DFT results

[DFT-LDA] CoPd3 [R-3m, No. 166], at 10 GPa (remark: doubtful: differences from other cells or methods may come from unequal k-meshes, smearings or other settings): magnetocrystalline anisotropy (positive for an easy axis) = 0.153 meV/atom, magnetocrystalline anisotropy per volume (positive for an easy axis) = 1.913 MJ/m³ [experimental value: Co0.25Pd0.75 (alloy, Fm-3m): magnetic anisotropy constant 0.07 MJ/m³ (perpendicular film anisotropy Ku = MsHk/2, 50 nm sputtered film on MgO seed, nominal composition, approximate)]